{"formula": "monoclinic hafnia", "sg": "P21/c, monoclinic", "case": "pair made of Y at the Hf position and an O vacancy, on the O site with 3 Hf neighbours at a mean 2.08 Å, net spin 1 μB at charge 0 and 0 μB at charge -1", "xc": "DD-r2SCAN", "remark": "the host also self-traps holes; such values missed their lab check", "E_em for hole capture at q = -1 (vertical, if radiative) [eV]": 4.08, "vertical valence-band-to-defect transition energy, initial charge 0 [eV]": 5.97}
{"formula": "monoclinic zirconium dioxide", "sg": "P21/c, monoclinic", "case": "Sn at the Zr position, net spin 1 μB at charge +1 and 0 μB at charge 0", "xc": "HSE06", "remark": "such energies were too low in their lab check", "vertical emission energy for radiative electron capture at charge state +1 [eV]": 3.78}
{"formula": "diamond cubic Si", "sg": "Fd-3m", "case": "Ge on Si's site next to N on Si's site, net spin 1 μB at charge 0 and 0 μB at charge -1", "xc": "DD-r2SCAN", "remark": "such values missed their lab check", "vertical emission energy for radiative electron capture at charge state 0 [eV]": 0.07, "vertical defect-to-conduction-band transition energy, initial charge -1 [eV]": 0.58, "E_em for hole capture at q = -1 (vertical, if radiative) [eV]": 0.57, "vertical valence-band-to-defect transition energy, initial charge 0 [eV]": 1.08}
{"formula": "4H-SiC", "sg": "P63mc", "case": "vanadium (V, which isn't a vacancy) on Si's site next to a vacancy of Si, on the hexagonal site of Si and the quasi-cubic site of Si, net spin 1 μB at charge 0 and 2 μB at charge -1", "xc": "r2SCAN", "remark": "the same atoms are lower as another defect; the spin is unsure; may be a broken-symmetry spin state; such energies were too low in their lab check", "vertical emission energy for radiative electron capture at charge state 0 [eV]": 1.21, "vertical defect-to-conduction-band transition energy, initial charge -1 [eV]": 1.69, "E_em for hole capture at q = -1 (vertical, if radiative) [eV]": 0.92, "vertical valence-band-to-defect transition energy, initial charge 0 [eV]": 1.40}